Simulation summary

crystal; case; theory; remark; result
amorphous SiO2 slab bearing 4.1 OH per square nanometer of surface; "band of the scissor of CH2 bonded to C and N (mixed with the antisymmetric deformation of CH3 bonded to N; antisymmetric deformation of CH3 bonded to C; the lower in wavenumber of 2 such; one mode per cell) at the reacting site after the step O-H* + Hf(NEtMe)4 → O-Hf(NEtMe)3* + HNEtMe, 1.5 nm² cell"; rev-vdW-DF2; "such values missed their lab check in r2SCAN+rVV10; one small patch, and a learned potential made the glass; the product may have lower forms"; ω_harm 1420 1/cm
Si(111), with one H on each top Si atom; band of the antisymmetric Hf-Cl stretch of Cl bonded to Hf (2 modes per cell) at the reacting site after the step Si-H* + HfCl4 → Si-HfCl3* + HCl, 1.2 nm² cell; r2SCAN+rVV10; the product may have lower forms; intensity-weighted band centre (harmonic) 398 1/cm
OH/H-terminated Ge(100)-(2×1) (one of each per dimer, all OH on the same side of the dimer row); "band of the Mo-Cl stretch of Cl bonded to Mo (mixed with the skeletal bend at Mo bonded to Cl and three O; one mode per cell) at the reacting site after the step O-H* + MoO2Cl2 → O-MoO2Cl* + HCl, 1.3 nm² cell"; r2SCAN+rVV10; the product may have lower forms; "ω_harm 418 1/cm; ν̃_harm with H replaced by ²H 418 1/cm"
saturated AlN(10-10) with one Al–NH2 bond per topmost Al and one N–H bond per topmost N; "band of the bend of NH bonded to three Al (the higher in wavenumber of 2 such; 2 modes per cell) at the reacting site before the step N-H* + HfCl4 → N-HfCl3* + HCl, 0.9 nm² cell"; rev-vdW-DF2; -; intensity-weighted band centre (harmonic) 992 1/cm